At the DFT-r2SCAN level, Sr5Sn4 in #12 shows an avg. Bader vol. (Sr) of 23.5 Å3 and an avg. Bader vol. (Sn) of 51.6 Å3.